Calculated properties

We ran PBEsol on r²SCAN+rVV10 geometries on a substrate-free ZrO₂ film 6 cation layers thick, cut parallel to the (1̄11) plane of the monoclinic P21/c crystal (clean surfaces, 1 Ba substituting for Zr and 1 O vacancy per 44 Å² cell, dopants in the surface cation layer) (remark: not checked against measurements) and found that its solution energy per Ba, taking up rock-salt BaO and giving off monoclinic ZrO₂ is -1.136 eV per Ba and its doping-induced change in the vacuum level difference (dopant-side surface minus opposite surface) is -1.70 eV.